Compound; Space group; Functional; Calculated minimum direct band gap [eV]; Calculated Eg^SOC [eV]
GaAgCl₄; P-42c; HSE; 4.64; 4.55